DFT results

[DFT (r2SCAN)] Ba2MgIn3 in Cm: lowest optical phonon at the zone centre (negative if imaginary) = 56.26 cm⁻¹
[PET-OMAD-S (machine-learned potential)] ZnCd4S2Se3 in R3m, -1% biaxial strain in the (0001) plane: lowest optical phonon at the zone centre (negative if imaginary) = 24.73 cm⁻¹
[SevenNet-0 (machine-learned potential)] ZnSc2SeS3 in Cm: lowest optical phonon at the zone centre (negative if imaginary) = 76.50 cm⁻¹
[DFT-PBEsol] PbSnSe2 in P4/mmm: lowest optical phonon at the zone centre (negative if imaginary) = -36.67 cm⁻¹
[hybrid DFT (HSE06)] HfMoSi2C4 in P3m1: lowest optical phonon at the zone centre (negative if imaginary) = 64.84 cm⁻¹
[AM05] L12 Pt3Cd (remark: doubtful: differences from other cells or methods may come from unequal k-meshes, smearings or other settings): lowest optical phonon at the zone centre (negative if imaginary) = 118.2 cm⁻¹
[r²SCAN+D3(BJ)-ATM] CaCdZn2S4 in Amm2: lowest optical phonon at the zone centre (negative if imaginary) = 46.56 cm⁻¹, mean electronic relative permittivity = 5.021, long-wavelength refractive index (mean over directions) = 2.241
[DFT (r2SCAN)] Cd3HgS2Se2 in R3m: lowest optical phonon at the zone centre (negative if imaginary) = 22.73 cm⁻¹
[DFT (r2SCAN)] InAlN2 in P3m1: lowest optical phonon at the zone centre (negative if imaginary) = 151.5 cm⁻¹, mean lattice thermal conductivity at 300 K = 90.33 W/(m K), lattice thermal conductivity across the c axis at 300 K = 97.17 W/(m K), mean lattice thermal conductivity at 300 K with a single isotope of each element = 91.31 W/(m K)
[rVV10] HfPt3S3Se5 in Pm: lowest optical phonon at the zone centre (negative if imaginary) = 23.17 cm⁻¹
[DFT (r2SCAN)] C54 TiGe2 in Fddd, +1% biaxial strain in the (001) plane, other dimensions held: lowest optical phonon at the zone centre (negative if imaginary) = 91.67 cm⁻¹
[hybrid DFT (HSE06)] PbTe3 in P4/mmm: lowest optical phonon at the zone centre (negative if imaginary) = 34.92 cm⁻¹
[DFT-PBEsol] CsAlS2 in C2/c, uniaxial [010] strain of +2.4%, laterally clamped: lowest optical phonon at the zone centre (negative if imaginary) = 34.59 cm⁻¹, mean electronic relative permittivity = 3.549, long-wavelength refractive index (mean over directions) = 1.884
[MACE-MPA-0 (machine-learned potential)] CuGaO2 (copper gallium oxide) in Pna21: lowest optical phonon at the zone centre (negative if imaginary) = 51.96 cm⁻¹
[hybrid DFT (HSE06)] Cu5InTe in P4/mmm: lowest optical phonon at the zone centre (negative if imaginary) = 73.08 cm⁻¹
[DFT (r2SCAN)] Mg2Zn2S3Te in R3m: lowest optical phonon at the zone centre (negative if imaginary) = 34.55 cm⁻¹
[DFT-PBEsol] CaAg2SiSTe3 in Cm: lowest optical phonon at the zone centre (negative if imaginary) = 16.48 cm⁻¹
[DFT (r2SCAN)] NaCl-type sodium bromide, [110]–[001] shear strain: +3.38%: lowest optical phonon at the zone centre (negative if imaginary) = 137.6 cm⁻¹
[DFT (r2SCAN)] CaHOF in R3m, -0.8% biaxial strain in the (0001) plane: lowest optical phonon at the zone centre (negative if imaginary) = 248.9 cm⁻¹, mean electronic relative permittivity = 2.180, long-wavelength refractive index (mean over directions) = 1.477
[PET-OMat-S (machine-learned potential)] TiIr7 in Fm-3m: lowest optical phonon at the zone centre (negative if imaginary) = 96.44 cm⁻¹
[DFT-PBEsol] MoNiGa in I4mm: lowest optical phonon at the zone centre (negative if imaginary) = 157.0 cm⁻¹
[PET-MAD-S 1.6 (machine-learned potential)] B3Al2P2Sb3 in R3m: lowest optical phonon at the zone centre (negative if imaginary) = 61.05 cm⁻¹
[DFT-PBEsol] Mg2Zn3S4Te in R3m, +0.75% biaxial strain in the (0001) plane: lowest optical phonon at the zone centre (negative if imaginary) = 25.34 cm⁻¹
[DFT (r2SCAN)] MgNb2Ni3 in P4/mmm, biaxially strained by -1.6% in the (001) plane: lowest optical phonon at the zone centre (negative if imaginary) = 98.22 cm⁻¹